First-principles data

[r²SCAN+rVV10 with HSE06 band edges] 2H-molybdenum diselenide (space group P6_3/mmc), Ba_{Mo}, Δμi = 0 for all elements, relative to the elemental phases (remark: not checked against measurements): defect formation energy E^f for a mid-gap Fermi level = 4.71 eV, most stable charge state with the Fermi level at midgap = -1 e
[hybrid DFT (HSE06)] MgZn7Se8 (space group F-43m), Cu_{Zn}, ordered alloy, Wyckoff position 4b coordinated by 4 Se atoms at 2.47 Å on average, using elemental reservoirs (remark: not checked against measurements): defect formation energy E^f for a mid-gap Fermi level = 1.43 eV, most stable charge state with the Fermi level at midgap = -1 e, formation energy at the VBM for charge state 0 = 1.88 eV, formation energy at the VBM for charge state -1 = 2.68 eV
[r²SCAN+rVV10 with HSE06 band edges] zinc-blende cadmium telluride (space group F-43m), Bi_{Cd}, Δμi = 0 for all elements, relative to the elemental phases (remark: not checked against measurements): defect formation energy E^f for a mid-gap Fermi level = 1.43 eV, most stable charge state with the Fermi level at midgap = 1 e
[r²SCAN with HSE06 band edges] tungsten(VI) oxide (space group P2_1/c), Bi_{W}, Δμi = 0 for all elements, relative to the elemental phases (remark: not checked against measurements): defect formation energy E^f for a mid-gap Fermi level = 7.97 eV, most stable charge state with the Fermi level at midgap = -1 e
[r²SCAN+rVV10 with HSE06 band edges] Al2SbAs (space group P-4m2), Y_{Al}, chemically ordered alloy, elemental reservoirs (Δμi = 0 for all species) (remark: not checked against measurements): defect formation energy E^f for a mid-gap Fermi level = -0.44 eV, most stable charge state with the Fermi level at midgap = 0.00 e
[rev-vdW-DF2 with HSE06 band edges] Bi3SbTe6 (space group R-3m), Ta_{i}, chemically ordered alloy, elemental reservoirs (Δμi = 0 for all species) (remark: a lower state may be missing; not checked against measurements): defect formation energy E^f for a mid-gap Fermi level = 1.73 eV, most stable charge state with the Fermi level at midgap = 3 e
[hybrid DFT (HSE06)] PbZrO3 (space group Pbam), Fe on Pb's site, on the 4g site with 4 O neighbours at a mean 2.50 Å, with the pure elements as reservoirs (remark: a hybrid suits this metal reservoir poorly; not checked against measurements): defect formation energy E^f for a mid-gap Fermi level = -0.19 eV, most stable charge state with the Fermi level at midgap = 0.00 e, formation energy at the VBM for charge state +3 = -2.68 eV, formation energy at the VBM for charge state +2 = -2.43 eV, formation energy at the VBM for charge state +1 = -1.79 eV, formation energy at the VBM for charge state 0 = -0.19 eV
[hybrid DFT (HSE06)] CuAu-ordered GaAlAs2 (space group P-4m2), interstitial Pt, an ordered alloy, with the pure elements as reservoirs (remark: a lower state may be missing; a hybrid suits this metal reservoir poorly; not checked against measurements): defect formation energy E^f for a mid-gap Fermi level = 1.27 eV, most stable charge state with the Fermi level at midgap = 0.00 e, formation energy at the VBM for charge state 0 = 1.27 eV
[r²SCAN with HSE06 band edges] ScAl7N8 (space group Cm), Mn_{Sc}, chemically ordered alloy, elemental reservoirs (Δμi = 0 for all species) (remark: not checked against measurements): defect formation energy E^f for a mid-gap Fermi level = 3.01 eV, most stable charge state with the Fermi level at midgap = 0.00 e
[hybrid DFT (HSE06)] Aurivillius-phase strontium bismuth tantalate (space group Cmc2_1), Er_{Bi}, Δμi = 0 for all elements, relative to the elemental phases (remark: the guest's 4f shell is frozen; not checked against measurements): defect formation energy E^f for a mid-gap Fermi level = -5.88 eV, most stable charge state with the Fermi level at midgap = 0.00 e, formation energy at the VBM for charge state 0 = -5.88 eV
[r²SCAN+rVV10 with HSE06 band edges] BiSbTe3 (space group P2/m), F_{i}, chemically ordered alloy, elemental reservoirs (Δμi = 0 for all species) (remark: an unsure finite-size correction; a lower state may be missing; not checked against measurements): defect formation energy E^f for a mid-gap Fermi level = -2.38 eV, most stable charge state with the Fermi level at midgap = -1 e
[r²SCAN with HSE06 band edges] MgZnO2 (space group Pmc2_1), K_{i}, chemically ordered alloy, elemental reservoirs (Δμi = 0 for all species) (remark: a lower state may be missing; not checked against measurements): defect formation energy E^f for a mid-gap Fermi level = 2.19 eV, most stable charge state with the Fermi level at midgap = 1 e
[r²SCAN with HSE06 band edges] Zn4SeS3 (space group P-43m), interstitial Mo, an ordered alloy, with the pure elements as reservoirs (remark: a lower state may be missing; not checked against measurements): defect formation energy E^f for a mid-gap Fermi level = 4.05 eV, most stable charge state with the Fermi level at midgap = 2 e
[rev-vdW-DF2 with HSE06 band edges] InAl3As4 (space group P-43m), Zr on In's site, an ordered alloy, with the pure elements as reservoirs (remark: not checked against measurements): defect formation energy E^f for a mid-gap Fermi level = 0.34 eV, most stable charge state with the Fermi level at midgap = 1 e
[r²SCAN with HSE06 band edges] zinc-blende gallium phosphide (space group F-43m), Pt_{i}, Δμi = 0 for all elements, relative to the elemental phases (remark: a lower state may be missing; not checked against measurements): defect formation energy E^f for a mid-gap Fermi level = 2.01 eV, most stable charge state with the Fermi level at midgap = 0.00 e
[r²SCAN+rVV10 with HSE06 band edges] cubic gallium antimonide, Pt_{i}, Δμi = 0 for all elements, relative to the elemental phases (remark: an unsure finite-size correction; a lower state may be missing; not checked against measurements): defect formation energy E^f for a mid-gap Fermi level = 1.11 eV, most stable charge state with the Fermi level at midgap = 0.00 e
[r²SCAN with HSE06 band edges] HZO (space group P2_1), Ba_{Zr}, chemically ordered alloy, elemental reservoirs (Δμi = 0 for all species) (remark: not converged with the cell's size; not checked against measurements): defect formation energy E^f for a mid-gap Fermi level = 5.79 eV, most stable charge state with the Fermi level at midgap = -2 e
[r²SCAN with HSE06 band edges] MgAl2O4 spinel (space group Fd-3m), Sb on Mg's site, with the pure elements as reservoirs (remark: not checked against measurements): defect formation energy E^f for a mid-gap Fermi level = 6.80 eV, most stable charge state with the Fermi level at midgap = 1 e
[hybrid DFT (HSE06)] tetragonal perovskite BTO, Er_{Ba}, Δμi = 0 for all elements, relative to the elemental phases (remark: the perfect host is probably unstable at 0 K; the guest's 4f shell is frozen; not checked against measurements): defect formation energy E^f for a mid-gap Fermi level = -1.92 eV, most stable charge state with the Fermi level at midgap = 1 e, formation energy at the VBM for charge state +1 = -3.59 eV, formation energy at the VBM for charge state 0 = -0.25 eV
[hybrid DFT (HSE06)] Al8SbAs7 (space group F-43m), S on Sb's site, an ordered alloy, with the pure elements as reservoirs (remark: not checked against measurements): defect formation energy E^f for a mid-gap Fermi level = -1.60 eV, most stable charge state with the Fermi level at midgap = 1 e, formation energy at the VBM for charge state +1 = -2.43 eV
[hybrid DFT (HSE06)] silicon carbodiimide nitride (space group Aea2), W_{Si}, Δμi = 0 for all elements, relative to the elemental phases (remark: a hybrid suits this metal reservoir poorly; not checked against measurements): defect formation energy E^f for a mid-gap Fermi level = 4.74 eV, most stable charge state with the Fermi level at midgap = 0.00 e, formation energy at the VBM for charge state +2 = 0.74 eV, formation energy at the VBM for charge state +1 = 2.08 eV, formation energy at the VBM for charge state 0 = 4.74 eV, formation energy at the VBM for charge state -1 = 9.10 eV
[r²SCAN+rVV10 with HSE06 band edges] galena (lead(II) sulfide) (space group Fm-3m), Na_{i}, Δμi = 0 for all elements, relative to the elemental phases (remark: a lower state may be missing; not checked against measurements): defect formation energy E^f for a mid-gap Fermi level = -0.19 eV, most stable charge state with the Fermi level at midgap = 1 e
[r²SCAN with HSE06 band edges] B3 aluminum phosphide, Cd_{Al}, Δμi = 0 for all elements, relative to the elemental phases (remark: not checked against measurements): defect formation energy E^f for a mid-gap Fermi level = 1.87 eV, most stable charge state with the Fermi level at midgap = -1 e
[hybrid DFT (HSE06)] InAl3P4 (space group P-43m), interstitial Zn, an ordered alloy, with the pure elements as reservoirs (remark: a lower state may be missing; not checked against measurements): defect formation energy E^f for a mid-gap Fermi level = 1.85 eV, most stable charge state with the Fermi level at midgap = 2 e, formation energy at the VBM for charge state +2 = -0.55 eV, formation energy at the VBM for charge state +1 = 1.18 eV, formation energy at the VBM for charge state 0 = 3.07 eV
[rev-vdW-DF2 with HSE06 band edges] luzonite Ga3AlAs4, O_{i}, chemically ordered alloy, elemental reservoirs (Δμi = 0 for all species) (remark: a lower state may be missing; not checked against measurements): defect formation energy E^f for a mid-gap Fermi level = -1.55 eV, most stable charge state with the Fermi level at midgap = 0.00 e
[r²SCAN with HSE06 band edges] Ga7AlAs8 (space group F-43m), S_{As}, ordered alloy, 16e site, 1 Al + 3 Ga neighbours at a mean 2.45 Å, pure elements as reservoirs (remark: not checked against measurements): defect formation energy E^f for a mid-gap Fermi level = -0.24 eV, most stable charge state with the Fermi level at midgap = 1 e
[rev-vdW-DF2 with HSE06 band edges] calcium fluoride (space group Fm-3m), Sr_{Ca}, Δμi = 0 for all elements, relative to the elemental phases (remark: not checked against measurements): defect formation energy E^f for a mid-gap Fermi level = 0.25 eV, most stable charge state with the Fermi level at midgap = 0.00 e
[r²SCAN+rVV10 with HSE06 band edges] Ge4Se3S (space group P-1), Rh_{Ge}, ordered alloy, site 2i, nearest neighbors S ×1 and Se ×2, mean distance 2.53 Å, μ set to pure-element values (remark: a lower state may be missing; not checked against measurements): defect formation energy E^f for a mid-gap Fermi level = 0.44 eV, most stable charge state with the Fermi level at midgap = 0.00 e
[r²SCAN with HSE06 band edges] InAlP2 (space group P-4m2), B_{i}, Δμi = 0 for all elements, relative to the elemental phases (remark: a lower state may be missing; not checked against measurements): defect formation energy E^f for a mid-gap Fermi level = 3.63 eV, most stable charge state with the Fermi level at midgap = 1 e
[rev-vdW-DF2 with HSE06 band edges] cubic zinc sulphide, vanadium on the zinc site, Δμi = 0 for all elements, relative to the elemental phases (remark: not checked against measurements): defect formation energy E^f for a mid-gap Fermi level = 0.93 eV, most stable charge state with the Fermi level at midgap = 1 e
[hybrid DFT (HSE06)] zinc-blende InSb (space group F-43m), interstitial Pt, with the pure elements as reservoirs (remark: an unsure finite-size correction; a lower state may be missing; a hybrid suits this metal reservoir poorly; not checked against measurements): defect formation energy E^f for a mid-gap Fermi level = 0.71 eV, most stable charge state with the Fermi level at midgap = 0.00 e, formation energy at the VBM for charge state 0 = 0.71 eV
[hybrid DFT (HSE06)] ferroelectric lithium tantalate, Ag_{Ta}, Δμi = 0 for all elements, relative to the elemental phases (remark: a hybrid suits this metal reservoir poorly; not checked against measurements): defect formation energy E^f for a mid-gap Fermi level = 12.44 eV, most stable charge state with the Fermi level at midgap = -3 e, formation energy at the VBM for charge state +4 = 9.99 eV, formation energy at the VBM for charge state +3 = 10.93 eV, formation energy at the VBM for charge state 0 = 14.64 eV, formation energy at the VBM for charge state -1 = 16.27 eV